1. CsTa3SnSb2 (C2/m): r²SCAN+rVV10 mass per unit volume 9.25 g/cm^3, E_hull (compound itself excluded from the hull) -24 meV/atom, atomisation energy per atom 5.30 eV/atom, density of states at the Fermi energy 0.18 per eV per atom
2. InAl4N5 (P21): r²SCAN mass per unit volume 4.31 g/cm^3, E_hull (compound itself excluded from the hull) 18 meV/atom, atomisation energy per atom 5.38 eV/atom
3. Na2CuCr2O8 (P-1): r²SCAN+U+rVV10 mass per unit volume 3.43 g/cm^3, E_hull (compound itself excluded from the hull) 0 meV/atom
4. Na3Bi3Se4S2 (P-3m1): r²SCAN+rVV10 mass per unit volume 5.88 g/cm^3, E_hull (compound itself excluded from the hull) 5 meV/atom, atomisation energy per atom 3.19 eV/atom
5. Ta3Co2Si (Fd-3m): r²SCAN mass per unit volume 13.38 g/cm^3, E_hull (compound itself excluded from the hull) 71 meV/atom, atomisation energy per atom 6.70 eV/atom, density of states at the Fermi energy 0.74 per eV per atom
6. SrMg3Pt2Ga2 (P3m1): r²SCAN mass per unit volume 6.74 g/cm^3, atomisation energy per atom 3.66 eV/atom, density of states at the Fermi energy 0.373 per eV per atom
7. Sn11SiO24 (Cmmm): HSE mass per unit volume 6.81 g/cm^3, E_hull (compound itself excluded from the hull) 56 meV/atom
8. Mg7Cu8CdP8 (P-4m2): r²SCAN mass per unit volume 4.38 g/cm^3, E_hull (compound itself excluded from the hull) 130 meV/atom, atomisation energy per atom 3.30 eV/atom
9. Gd12Al12O35 (P1): r²SCAN mass per unit volume 7.41 g/cm^3, E_hull (compound itself excluded from the hull) 25 meV/atom, atomisation energy per atom 6.76 eV/atom
10. BaSr2CuSbTe2 (P63/mmc): r²SCAN+rVV10 mass per unit volume 5.35 g/cm^3, E_hull (compound itself excluded from the hull) 29 meV/atom, atomisation energy per atom 4.09 eV/atom
11. Mo3O8 (P21): r²SCAN+U mass per unit volume 3.89 g/cm^3, E_hull (compound itself excluded from the hull) 7 meV/atom
12. Ga2SiSe5 (C2221): r²SCAN+rVV10 mass per unit volume 4.74 g/cm^3, E_hull (compound itself excluded from the hull) 53 meV/atom, atomisation energy per atom 3.61 eV/atom
13. ordered GeTe0.5Se0.5 (C2/m): r²SCAN+rVV10 mass per unit volume 5.58 g/cm^3, E_hull (compound itself excluded from the hull) 9 meV/atom, atomisation energy per atom 3.48 eV/atom, density of states at the Fermi energy 0.07 per eV per atom
14. CsTa3Te2S4 (Amm2): r²SCAN mass per unit volume 6.16 g/cm^3, E_hull (compound itself excluded from the hull) 6 meV/atom, atomisation energy per atom 5.21 eV/atom, density of states at the Fermi energy 0.48 per eV per atom
15. Na3AgGeNb2TeO12 (C2): r²SCAN mass per unit volume 4.68 g/cm^3, E_hull (compound itself excluded from the hull) 82 meV/atom, atomisation energy per atom 4.93 eV/atom
16. GeSi19C20 (Pm): r²SCAN+rVV10 mass per unit volume 3.39 g/cm^3, E_hull (compound itself excluded from the hull) 22 meV/atom, atomisation energy per atom 6.53 eV/atom
17. InTe (C2/m): r²SCAN+rVV10 mass per unit volume 5.66 g/cm^3, E_hull (compound itself excluded from the hull) 5 meV/atom, atomisation energy per atom 2.99 eV/atom; vs measured: InTe (tetragonal, I4/mcm): density = 6.29 g/cm³
18. K3SnBS5 (P-1): r²SCAN+rVV10 mass per unit volume 2.47 g/cm^3, atomisation energy per atom 3.82 eV/atom
19. Gd8V7O24 (P-1): r²SCAN mass per unit volume 7.33 g/cm^3, E_hull (compound itself excluded from the hull) 26 meV/atom, atomisation energy per atom 6.67 eV/atom
20. CsAlOTe (Cmcm): r²SCAN+rVV10 mass per unit volume 4.16 g/cm^3, E_hull (compound itself excluded from the hull) 218 meV/atom, atomisation energy per atom 4.34 eV/atom
21. Os2TaIn (Fm-3m): r²SCAN mass per unit volume 17.37 g/cm^3, E_hull (compound itself excluded from the hull) 71 meV/atom, atomisation energy per atom 6.74 eV/atom, density of states at the Fermi energy 0.03 per eV per atom
22. Sc6GaN6 (P4/nmm): r²SCAN mass per unit volume 4.39 g/cm^3, E_hull (compound itself excluded from the hull) 70 meV/atom, atomisation energy per atom 6.22 eV/atom, density of states at the Fermi energy 0.09 per eV per atom
23. TlSc8Se3S9 (Cm): r²SCAN mass per unit volume 3.61 g/cm^3, E_hull (compound itself excluded from the hull) 28 meV/atom, atomisation energy per atom 5.28 eV/atom, density of states at the Fermi energy 0.24 per eV per atom
24. SrMg3Pt2 (P6/mmm): r²SCAN mass per unit volume 7.12 g/cm^3, E_hull (compound itself excluded from the hull) 100 meV/atom, atomisation energy per atom 3.72 eV/atom, density of states at the Fermi energy 0.33 per eV per atom